According to PBEsol, LaBi in P4/mmm (at 4.5 GPa) has a density of states within about 0.2 eV of the Fermi energy of 0.476 states/eV per atom. At the r2SCAN level, InTiTe2 in P4/mmm, #123 shows a volume of 27.6 Å³/atom. According to r2SCAN, Hf5Bi4 in I4/m, #87 ((001) plane strained biaxially by -1.6%) has a volume of 26.2 Å³/atom. At the HSE06 level, Cs3Rb2CuBiSb in R3m (at 2 GPa) shows a calculated band gap of 1.68 eV. At the LAK level, CaPd2SiP in I4mm (+1% uniaxial strain along [100]) shows a density of states within about 0.2 eV of the Fermi energy of 0.403 states/eV per atom. At the MS-B86bl level, TaCo2B4 in Immm, #71 shows a density of states within about 0.2 eV of the Fermi energy of 0.246 states/eV per atom. According to r2SCAN, Mg2C3 in Pnnm has a calculated band gap of 1.97 eV. At the HSE06 level, ordered MgSn0.5Si0.5As2 in I-4, #82 shows a photon energy at which the absorption coefficient reaches 10 μm⁻¹ of 2.647 eV, a reflectance at 589 nm of 30.14 %, a n(589 nm) of 3.431, a 589 nm extinction coefficient of 0.102, a n(193 nm) of 1.794 and a 193 nm extinction coefficient of 2.394. According to PET-MAD-S 1.6 (machine-learned potential), InGaNAs in Pm, #6 has a VRH shear modulus G of 39.64 GPa, a modulus of elasticity (Hill average) of 103.5 GPa, a νH of 0.305, a calculated Vickers hardness (empirical relation) of 5.986 GPa, a polycrystalline longitudinal elastic wave velocity vl of 4.839 km/s and an aggregate shear-wave velocity VS of 2.563 km/s. At the PBEsol level, FeMn in R-3m (remark: not the ground state; doubtful) shows a density of states within about 0.2 eV of the Fermi energy of 1.638 states/eV per atom, an average vF of 3.080 10⁵ m/s and a total-energy difference E − E_Pmma of 94.10 meV/atom. According to HSE06, MnCO3 in P2/c, #13 (↑↑↓ spin order) has a maximum atom-resolved spin moment of 4.608 μB and a relative total energy (ferromagnetic start = 0) of -6.794 meV per Mn atom. When MnCO3 (calcite, R-3c) is measured, the ordered moment is 5 μB (for Mn). At the HSE06+D3 level, C3H8ClNO4 in P21/c (at 4 GPa) shows a calculated lowest direct band-gap energy E_dir of 8.485 eV. According to r²SCAN+rVV10, PtNiF2 in R-3m, #166 ((0001) plane strained biaxially by +2.4%) has a density of states within about 0.2 eV of the Fermi energy of 0.634 states/eV per atom, an average vF of 3.006 10⁵ m/s, a spin polarization near the Fermi level of 2.39 %, a maximum atom-resolved spin moment of 1.708 μB, an energy difference ΔE with respect to the unstrained lattice of 10.69 meV/atom and a half-trace of the in-plane stress tensor (compression negative) of 5.111 GPa. At the HSE06 level, KMn2Br7 in Cmmm, #65 (remark: not the ground state) shows a volume of 34.5 Å³/atom. At the r2SCAN level, ZrAlNi6 in P4/mmm (on the lattice of ZrCoNi6) shows a mean nearest-neighbour distance of 2.503 angstrom and an average distance from the Al site to its 12 nearest neighbors of 2.522 angstrom. According to SevenNet-l3i5 (machine-learned potential), Cr2W5 in C2/m (-1.2% biaxial strain in the (010) plane) has a volume of 14.9 Å³/atom.